Calculated properties

1. zirconium cadmium lead boride (Zr5Cd4PbB8) (space group P3m1): DFT-r2SCAN formation energy per atom -0.70 eV/atom
2. Y-Cu compound Y6Cu23 (space group Fm-3m): DFT-r2SCAN formation energy per atom -0.18 eV/atom
3. BiCCe3 (space group Pm-3m): r2SCAN+rVV10 formation energy per atom -0.61 eV/atom
4. magnesium iron cobalt arsenide (Mg2FeCo5As2) (space group P4/mbm): DFT-r2SCAN formation energy per atom -0.01 eV/atom
5. FeIr4B2 (space group P-3m1): DFT-r2SCAN formation energy per atom -0.17 eV/atom
6. H3K8O (space group P4/nmm): r2SCAN+rVV10 formation energy per atom -0.45 eV/atom
7. silver titanium tin sulfide (Ag6Ti2SnS9) (space group R3): DFT-r2SCAN formation energy per atom -0.62 eV/atom
8. Fe-Cu-Al compound Fe3CuAl4 (space group P4/mmm): DFT-r2SCAN formation energy per atom -0.23 eV/atom
9. Pd3AuNb2Te12 (space group C2/m): r2SCAN+rVV10 formation energy per atom -0.34 eV/atom
10. Cr2Li4O10Si3 (space group C2/c): r2SCAN+U formation energy per atom -2.62 eV/atom
11. scandium nickel boride (ScNiB2) (space group Cmcm): DFT-r2SCAN formation energy per atom -0.71 eV/atom
12. Ag2GeSSe2 (space group Cmc2_1): r2SCAN+rVV10 formation energy per atom -0.22 eV/atom